Simulation summary

optB88-vdW run on rhombohedral LaLiH₂F₂ in R3m (remark: doubtful) finished: hole mass (harmonic mean over directions) = 0.466 m_e
HSE06@PBE run on Bi₄Te₃Se₃, freestanding sheet, isotropic in-plane strain of +2.25% finished: theoretical band gap = 1.12 eV